crystal	symmetry	case	functional	remark	result
amorphous Ga2O3	-	Ga atom (bonded to 4 O; 3.95 Å from the defect) at an O vacancy (charge 0; the missing O was bonded to 2 Ga; nearest metals Ga at 1.4 Å, Ga at 1.6 Å, Ga at 2.7 Å, Ga at 3.6 Å and Ga at 3.6 Å)	r²SCAN	such values missed their lab check; a learned potential made the glass	⁷¹Ga C_Q -16.6 MHz; electric field gradient asymmetry parameter 0.47
Nb segregant at the N-terminated Cu(111)/WC-type TaN(0001) coincidence interface	-	one solute atom per 0.66 nm², matched at 4:3 surface cells, rotated by 30°, TaN strained by -0.6% and -0.6%	r²SCAN	not checked against measurements; an idealized interface, with no sites tried inside the TaN; may depend strongly on the coverage; the two sides sheared, so it depends on the coverage	segregation energy at the most stable site, relative to a substitutional site in bulk Cu (negative = favorable segregation) -2.95 eV
Ta	Im-3m, No. 229	dissolved Y	PBEsol on r²SCAN geometries	the same calculation in r2SCAN missed its lab check on differences between solutes; may not be converged with the cell's size; this route is in doubt	equilibrium activation enthalpy of vacancy-assisted diffusion, with its most stable site as the zero of energy 3.24 eV
AlN	-	titanium substituting for aluminum (Ti_Al), charge +1	PBEsol (partly with r²SCAN force constants) + T-matrix	not checked against measurements; the defect's scattering is probably a little low; a charged defect's resonance can depend on the cell's size	lowest phonon resonance frequency (sharp or broad resonance) in the scattering phase shifts 6.2 THz
monolayer of MoS2, then modified (S replaced by 2 O: 2.9 per nm²)	-	recoil ejection of SO from the surface, kick along the outward normal to the group SO as a whole, which has 2 S-O bonds to the surface and whose S lies 0.87 Å below the highest atom, 1.40 nm² cell at 0 K, one trajectory after a recoil of 2.449 eV, the departing fragment being the kicked atoms with any ligands that hung on them, less any that have broken away	r²SCAN molecular dynamics	may be off, as the trajectory didn't conserve energy well	retarding force on the leaving fragment at 469.8 fs -0.11 eV/Å; retarding force on the leaving fragment at 556.8 fs -0.50 eV/Å
wurtzite Al0.67Sc0.33N(0001) capacitor with short-circuited Pt(111) electrodes	-	8 cation planes thick, ordered alloy with zigzag chains of the rarer cation, fcc Pt strained to fit the film, abrupt single-domain model, with W in place of the metal of the electrode's first plane at its top interface, polarized toward the top interface, at the interface that the polarization points away from	r²SCAN+rVV10	not checked against measurements; an electrode reconstructed	number of contacts per unit area between film Al and electrode Pt atoms 21.7 per nm²; minimum Al(film)–Pt(electrode) interatomic distance d_min 3.01 Å; avg. contact length, film Al to electrode Pt 3.04 Å
exchange reaction WH(O)Cl3(g) + SiH4(g) → WH2(O)Cl2(g) + SiH3Cl(g)	-	-	r²SCAN-D4//ωB97X-D3(BJ) (ωB97X-V for some structures)	not checked against measurements; part of the path wasn't followed, so the barrier may be higher	H(TS) − H(separated reactants) at 298 K on the singlet (S = 0) surface 71.0 kJ mol⁻¹
elementary step SiH3N(CH3)2* → N(CH3)2* + SiH3* on the Si-terminated tetragonal WSi2(112) slab bearing 4.8 CH3 species per nm²	-	1.24 nm² cell	RPBE//rev-vdW-DF2	the layer rearranges into a higher form than its reference, and a lower one may exist; it binds differently on the clean surface	TS energy shift, covered minus clean surface, gas-referenced 2.18 eV
Si2CN4	Aea2, No. 41	scandium substituting for silicon (Sc_Si), with the pure elements as reservoirs	r²SCAN with HSE06 band edges	not converged with the cell's size; not checked against measurements	formation energy with the Fermi level at midgap -0.42 eV; favored charge state for the Fermi level at the gap center -1 e
MoCl5(ads) on Mo3Si(110) (Si-term., 5.9 CH3/nm² preadsorbed)	-	1.35 nm² cell	rev-vdW-DF2	the layer rearranges into a higher form than its reference, and a lower one may exist	q_Bader(ads) -1.42 e; ΔΦ (after minus before adsorption) 0.91 eV; maximum harmonic vibrational wavenumber of the adsorbate 361 cm-1
bulk CrF3	R-3c	etch reaction CrF3(s) + 2 HCl(g) → CrFCl2(g) + 2 HF(g)	RPBE//r²SCAN+rVV10	only r2SCAN+rVV10 has a lab check's verdict	overall reaction energy, normalised to the number of atoms removed 1.40 eV
a-SiO2 (4.1 OH/nm²)	-	band of the bend of OH bonded to Si (the higher in wavenumber of 2 such; one mode per cell) at the reacting site after the step O-H* + SiMe3Cl → O-SiMe3* + HCl, 1.5 nm² cell	r²SCAN+rVV10	not checked against measurements; one small patch, and a learned potential made the glass; the product may have lower forms	IR intensity per cell with the field normal to the surface 48 km/mol
amorphous Ga-Zn oxide (Ga:Zn = 5:1)	-	Ga atom (bonded to 5 O; 2.55 Å from the defect) at an O vacancy holding two H (charge +2; as one H on metal and a hydroxyl; the missing O was bonded to 3 Ga; nearest metals Ga at 1.8 Å, Ga at 1.8 Å, Ga at 2.5 Å, Ga at 3.3 Å and Ga at 3.4 Å)	LAK on r²SCAN geometries	such values missed their lab check; a learned potential made the glass	⁷¹Ga C_Q 9.1 MHz
splitting of adsorbed SiI2 into adsorbed SiI and one iodine adatom on the silicon-terminated (210) face of HfSi (axis lengths b < c < a)	-	-	rev-vdW-DF2	not checked against measurements	ΔrE for separately adsorbed species -0.08 eV
bixbyite In2O3	-	magnesium–germanium complex (Mg_In–Ge_In), charge +1, spin 1/2, on the In site with 6 O at a mean 2.18 Å and the In site with 6 O at a mean 2.19 Å, about C1 symmetry	DD-PBE0 on HSE06 geometries	a lower, rearranged state exists	integrated spin density summed over all Ge sites 0.00 electrons; integrated spin density summed over all In sites -0.02 electrons; integrated spin density summed over all Mg sites -0.01 electrons; integrated spin density summed over all O sites 1.03 electrons
thermal ALD of TaN on N-terminated ε-TaN(10-11) from Ta(N(CH3)2)5, then H2, then NH3	-	doses: 10 Pa for 2 s then 100 Pa for 10 s then 100 Pa for 10 s, with 5 s purges	a mean-field microkinetic model on rev-vdW-DF2 (worse than guessing on published processes)	this model missed its lab check; the model lacks some of a nitride's states, so a lack of growth may be false; the model has no sink for the precursor's carbon, so any that stays limits growth; the precursor may go on decomposing, so the real window may end far lower; the film may be impure; a dose's limit may be the assumed depth at some temperatures; near this end, the deposit is partly or wholly a higher nitride	lower bound of the atomic layer deposition temperature window, scanned over 50–400 °C 325 °C
gas-phase insertion Pt(MeCp)(CH3)3 + SiHCl → Pt(SiHClCH3)(MeCp)(CH3)2	-	-	transition-state theory with Eckart tunneling on ωB97M-V//ωB97X-D3(BJ)	this method missed its lab check on rates; may be far slower at low pressure	common logarithm of the limiting high-pressure reaction probability per collision at 100 °C -9.6; common logarithm of the limiting high-pressure reaction probability per collision at 200 °C -9.0; common logarithm of the limiting high-pressure reaction probability per collision at 300 °C -8.5; common logarithm of the limiting high-pressure reaction probability per collision at 400 °C -8.1
a free-standing (111) film of 5 cation layers cut from polar orthorhombic (Pca21) Hf0.5Zr0.5O2	-	polar axis c, Hf and Zr in alternate planes, with 4 H2O taken up on each face and 1 × (H⁺ taken off on the positive face and H⁺ added on the negative face) per 45 Å² cell	one-shot HSE06 on r²SCAN+rVV10 orbitals and geometries	not checked against measurements; some molecules are loosely bound and turn easily; sensitive to the arrangement of H	Δ(E_vac − E_VBM) relative to the bare film (bulk VBM, mean of the two faces) -1.56 eV
amorphous mixed oxide of indium, gallium and zinc in the atomic proportions 2:1:3	-	O atom (bonded to 4 Zn; 3.80 Å from the defect) at interstitial H (charge +1; as a hydroxyl; nearest metals Ga at 2.4 Å, In at 2.5 Å, Zn at 2.6 Å, Zn at 2.7 Å and In at 3.2 Å)	HSE06 on r²SCAN geometries	such values missed their lab check; a learned potential made the glass; includes a lasting rearrangement of the glass	¹⁷O quadrupole coupling C_Q (eQV_zz/h) -1.61 MHz
surface reaction SiHI3_ads → SiHI2_ads + I_ads on C54-type TiSi2(131) terminated by both Si and Ti atoms (axis convention a < b < c)	-	-	harmonic transition-state theory on r²SCAN+rVV10//rev-vdW-DF2	the same calculation in rev-vdW-DF2 missed its lab check on barriers; it probably has a faster way to split; further bonds break past the saddle	log10 of the forward rate constant in s⁻¹ at 200 °C 12.0; log10 of the forward rate constant in s⁻¹ at 300 °C 12.2; log10 of the forward rate constant in s⁻¹ at 400 °C 12.2; log10 of the reverse rate constant in s⁻¹ at 300 °C, per site at unit coverages 2.3; log10 of the fraction of gas-phase collisions with the surface that lead to reaction at 300 °C 0.0
monoclinic HfO2	P21/c	S on O's site next to interstitial Cu, charge 0, spin 1/2, on the O site with 3 Hf at a mean 2.08 Å, about C1 symmetry, nucleus: Cu with 2 O at 1.98 to 2.31 Å, 1 S at 2.20 Å and 4 Hf at 2.65 to 2.84 Å, part of the defect and with the most spin	HSE	this charge is never the stable one	local spin population from Voronoi analysis 0.275 electrons; Ns↑ − Ns↓ in the atom's PAW sphere 0.078 electrons; PAW-sphere p spin population of the atom 0.033 electrons; integrated d spin density inside the atomic PAW sphere -0.002 electrons
bare GaAs(110)	-	As atom (bonded to 3 H, and to Ga of the surface) of intact adsorbed AsH3, coverage 0.74 per nm²	PBEsol ΔSCF on r²SCAN+rVV10 geometries	its lab check passed, but had no case like this	binding energy offset of the arsenic 3d5/2 photoemission peak from the substrate's own peak 2.22 eV
the gas-phase ligand exchange In(CH3)3 + BBr3 → In(CH3)2Br + BBr2CH3	-	-	transition-state theory with Eckart tunneling on r²SCAN-D4//ωB97X-D3(BJ)	not checked against measurements	log10 k at 100 °C (high-pressure limit, k in cm³ molecule⁻¹ s⁻¹) -17.7; log10 k at 200 °C (high-pressure limit, k in cm³ molecule⁻¹ s⁻¹) -17.3; log10 k at 300 °C (high-pressure limit, k in cm³ molecule⁻¹ s⁻¹) -16.9; log10 k at 400 °C (high-pressure limit, k in cm³ molecule⁻¹ s⁻¹) -16.7
4H-SiC	-	vanadium substituting for silicon neighboring sulfur substituting for carbon, 4H polytype, charge 0, spin 3/2, on the quasi-cubic site of C and the quasi-cubic site of Si, about Cs symmetry, nucleus: V with 4 C at 2.02 to 2.49 Å and 1 S at 2.30 Å, part of the defect and with the most spin	HSE	-	local spin population from Voronoi analysis 2.270 electrons; Ns↑ − Ns↓ in the atom's PAW sphere 0.016 electrons; PAW-sphere p spin population of the atom 0.032 electrons; integrated d spin density inside the atomic PAW sphere 2.101 electrons